Calculated properties

compound & space group & system & method & remark & result \\
\hline
MgTi2Pd9 intermetallic & P4/mmm & - & PBEsol & - & electronic density of states near the Fermi level (within about 0.4 eV) 0.618 states/eV per atom \\
barium gold nitride (Ba8AuN2) & C2/m & point defect Sr_Ba (6-fold site), doped with 12.5% strontium & AM05 & - & electronic density of states near the Fermi level (within about 0.4 eV) 0.581 states/eV per atom \\
titanium copper telluride (Ti6CuTe2) & P-62m & - & r2SCAN & - & electronic density of states near the Fermi level (within about 0.4 eV) 0.760 states/eV per atom \\
Ir6Cu6Al11Ga intermetallic & Cm & dopants on mutually distant sites & HISS & - & electronic density of states near the Fermi level (within about 0.4 eV) 0.061 states/eV per atom \\
Heusler MnCo2Sn & - & point defect Bi_Sn, site fraction 1/8 & r2SCAN & - & electronic density of states near the Fermi level (within about 0.4 eV) 0.501 states/eV per atom; spin polarization near the Fermi level 4.70 %; largest atomic spin magnetic moment 3.505 μ_B \\
Nb6RhAu intermetallic & Pm-3 & point defect Zr_Nb, site fraction 1/24 & r2SCAN+SOC & - & electronic density of states near the Fermi level (within about 0.4 eV) 0.933 states/eV per atom \\
Hf2W2C3Si & P63/mmc & P substituting for C (next to 6 W), 16.7% P & LAK & - & electronic density of states near the Fermi level (within about 0.4 eV) 0.361 states/eV per atom \\
zirconium aluminum nitride (Zr3AlN) & Cmcm & point defect Ta_Zr (14-fold site), site fraction 1/18 & rev-vdW-DF2 & - & electronic density of states near the Fermi level (within about 0.4 eV) 0.621 states/eV per atom \\
Rh3PtAl4 intermetallic & P4/mmm & neutral point defect Pt_Al (next to 8 Rh), 32-atom host supercell & r2SCAN & - & electronic density of states near the Fermi level (within about 0.4 eV) 0.376 states/eV per atom \\
YMnNi4 intermetallic & F-43m & point defect Sr_Y, site fraction 1/4 & optB88-vdW & - & electronic density of states near the Fermi level (within about 0.4 eV) 0.875 states/eV per atom; spin polarization near the Fermi level -34.96 %; net spin magnetic moment per cell 22.09 μ_B; largest atomic spin magnetic moment 4.032 μ_B \\
Si8CGe7 & Cm & neutral point defect O_i, 32-atom host supercell & HSE12s & - & electronic density of states near the Fermi level (within about 0.4 eV) 0.066 states/eV per atom \\
Nb2Ir2In intermetallic & P4/mbm & point defect Sn_In, site fraction 1/6 & PBEsol & - & electronic density of states near the Fermi level (within about 0.4 eV) 0.516 states/eV per atom \\
potassium magnesium cobalt hydride (K2MgCoH6) & P-3 & neutral point defect K_i, 30-atom host supercell & PBEsol & - & electronic density of states near the Fermi level (within about 0.4 eV) 0.280 states/eV per atom; spin polarization near the Fermi level 8.27 %; net spin magnetic moment per cell 1.61 μ_B; largest atomic spin magnetic moment 0.256 μ_B \\
Y2AsTe & C2/m & - & r2SCAN & - & electronic density of states near the Fermi level (within about 0.4 eV) 0.365 states/eV per atom \\
Mg4La2PtPd & Amm2 & - & HISS & - & electronic density of states near the Fermi level (within about 0.4 eV) 0.450 states/eV per atom \\
MgCu2 intermetallic & P63/mmc & point defect Mn_Mg, site fraction 1/12 & HSE06 & - & electronic density of states near the Fermi level (within about 0.4 eV) 0.293 states/eV per atom; spin polarization near the Fermi level -2.61 %; net spin magnetic moment per cell 4.847 μ_B; largest atomic spin magnetic moment 4.627 μ_B \\
AuCu7Sn8 & P2/m & Bi substituting for Sn (site 3 of 3), 1 in 16 & r2SCAN & - & electronic density of states near the Fermi level (within about 0.4 eV) 0.323 states/eV per atom \\
Y2Pt3CuGa4 intermetallic & C222 & - & r2SCAN & - & electronic density of states near the Fermi level (within about 0.4 eV) 0.496 states/eV per atom \\
CaRhAl5 intermetallic & P4/mmm & point defect Ga_Al (12-fold site), site fraction 1/20 & HSEsol & doubtful & electronic density of states near the Fermi level (within about 0.4 eV) 0.292 states/eV per atom \\
Mg2MnNi3 intermetallic & P63/mmc & neutral point defect Mn_Ni, 36-atom host supercell & PBEsol & doubtful & electronic density of states near the Fermi level (within about 0.4 eV) 0.648 states/eV per atom; spin polarization near the Fermi level 14.76 %; net spin magnetic moment per cell 17.46 μ_B; largest atomic spin magnetic moment 2.921 μ_B \\
hafnium niobium cobalt antimonide (Hf3Nb3CoSb2) & P-62m & - & OFR2 & - & electronic density of states near the Fermi level (within about 0.4 eV) 0.567 states/eV per atom \\
Sn2Te3 & R-3m & neutral B interstitial, 35-atom cell & r2SCAN+rVV10 & - & electronic density of states near the Fermi level (within about 0.4 eV) 0.442 states/eV per atom \\
Cs2TaI6 & Fm-3m & Se substituting for I, 1 in 24 & r2SCAN & - & electronic density of states near the Fermi level (within about 0.4 eV) 0.667 states/eV per atom \\
La5Cu2Bi & I4/mcm & - & optB88-vdW & - & electronic density of states near the Fermi level (within about 0.4 eV) 1.202 states/eV per atom \\
MgYSc2Cu4 intermetallic & R-3m & neutral point defect B_i, 32-atom host supercell & PBEsol & - & electronic density of states near the Fermi level (within about 0.4 eV) 0.650 states/eV per atom \\
strontium cobalt phosphide (SrCo5P2) & Immm & - & HSE06 & - & electronic density of states near the Fermi level (within about 0.4 eV) 0.376 states/eV per atom \\
cesium vanadium selenide (CsV5Se8) & C2/m & point defect Sb_Se (site 4 of 4), site fraction 1/24 & r2SCAN & - & electronic density of states near the Fermi level (within about 0.4 eV) 0.428 states/eV per atom; spin polarization near the Fermi level 91.95 %; net spin magnetic moment per cell 29 μ_B; largest atomic spin magnetic moment 2.071 μ_B \\
TiNi2ZnAl4 intermetallic & C2/m & - & optB88-vdW & - & electronic density of states near the Fermi level (within about 0.4 eV) 0.426 states/eV per atom \\
RuCo2Ni intermetallic & P4/mmm & neutral point defect V_Co, 32-atom host supercell & r2SCAN & - & electronic density of states near the Fermi level (within about 0.4 eV) 0.881 states/eV per atom; spin polarization near the Fermi level -34.12 %; net spin magnetic moment per cell 46.64 μ_B; largest atomic spin magnetic moment 2.095 μ_B \\
L12 CrPt3 & Pm-3m & point defect Ga_Pt, site fraction 1/24 & HISS & - & electronic density of states near the Fermi level (within about 0.4 eV) 0.420 states/eV per atom; spin polarization near the Fermi level 4.52 %; net spin magnetic moment per cell 30.86 μ_B; largest atomic spin magnetic moment 3.493 μ_B \\
Ca2MgAu3Al4 & C222 & Sn substituting for Al (site 3 of 3), 1 in 12 & PBEsol & doubtful: it relaxed to a cell whose proportions differ from the given one's by over 8% & electronic density of states near the Fermi level (within about 0.4 eV) 0.495 states/eV per atom \\
Ru2Rh intermetallic & P3m1 & - & MS-B86bl & - & electronic density of states near the Fermi level (within about 0.4 eV) 0.927 states/eV per atom \\